First-principles data

Within r2SCAN, InAgPd₃Sr [P-6m2] is found to have a colour CIELAB (L*) of 83, a colour CIELAB (a*) of -2, a colour CIELAB (b*) of 4 and a colour CIELAB (C*) of 4. nickel germanide [P6₃/mmc] was studied in r2SCAN, where its colour CIELAB (L*) equals 81, its colour CIELAB (a*) equals -6, its colour CIELAB (b*) equals 5 and its colour CIELAB (C*) equals 8. Within r2SCAN, PdMgSc₂ [P4/mmm] is found to have a colour CIELAB (L*) of 77, a colour CIELAB (a*) of -2, a colour CIELAB (b*) of 8 and a colour CIELAB (C*) of 8. Within r²SCAN+rVV10, BiAg₂SrSb [P4/nmm] is found to have a colour CIELAB (L*) of 69, a colour CIELAB (a*) of 1, a colour CIELAB (b*) of -8 and a colour CIELAB (C*) of 8. Within r2SCAN, Ru₃TaZr₂ [Cmmm] is found to have a colour CIELAB (L*) of 76, a colour CIELAB (a*) of 0.00, a colour CIELAB (b*) of -1 and a colour CIELAB (C*) of 1. Ca₅Si₃ [I4/mcm] was studied in r2SCAN, where its colour CIELAB (L*) equals 75, its colour CIELAB (a*) equals -6, its colour CIELAB (b*) equals -2 and its colour CIELAB (C*) equals 7. CoNiP6 [C2/m] was studied in r2SCAN, where its colour CIELAB (L*) equals 74, its colour CIELAB (a*) equals -2, its colour CIELAB (b*) equals -4 and its colour CIELAB (C*) equals 4. Sn₃Ni₂La₂ [Cmcm] was studied in r2SCAN, where its colour CIELAB (L*) equals 74, its colour CIELAB (a*) equals 0.00, its colour CIELAB (b*) equals 0.00 and its colour CIELAB (C*) equals 0.00. Within r2SCAN, AlNiTm [P-62m] is found to have a colour CIELAB (L*) of 78, a colour CIELAB (a*) of -4, a colour CIELAB (b*) of -1 and a colour CIELAB (C*) of 4. PdMg₅ [P4/mmm] was studied in r2SCAN, where its colour CIELAB (L*) equals 94, its colour CIELAB (a*) equals 0.00, its colour CIELAB (b*) equals 1 and its colour CIELAB (C*) equals 1. L12 InLa₃ [Pm-3m] was studied in r2SCAN, where its colour CIELAB (L*) equals 85, its colour CIELAB (a*) equals -2, its colour CIELAB (b*) equals 3 and its colour CIELAB (C*) equals 3. Within r2SCAN, AlAgMg₆Ba₂ [R-3m] is found to have a colour CIELAB (L*) of 85, a colour CIELAB (a*) of 1, a colour CIELAB (b*) of 0.00 and a colour CIELAB (C*) of 1. Within r2SCAN, RuTi₂B₂ [P4/mbm] is found to have a colour CIELAB (L*) of 79, a colour CIELAB (a*) of 1, a colour CIELAB (b*) of -1 and a colour CIELAB (C*) of 1. BiPd₈Mg₂ [C2/m] was studied in r2SCAN, where its colour CIELAB (L*) equals 81, its colour CIELAB (a*) equals 0.00, its colour CIELAB (b*) equals 4 and its colour CIELAB (C*) equals 4. GaIr₃Sc₂ [P6₃/mmc] was studied in r2SCAN, where its colour CIELAB (L*) equals 76, its colour CIELAB (a*) equals 3, its colour CIELAB (b*) equals -5 and its colour CIELAB (C*) equals 5. Within r2SCAN, Ag₆Ca₂P₅ [I4/mmm] is found to have a colour CIELAB (L*) of 66, a colour CIELAB (a*) of -1, a colour CIELAB (b*) of -4 and a colour CIELAB (C*) of 4.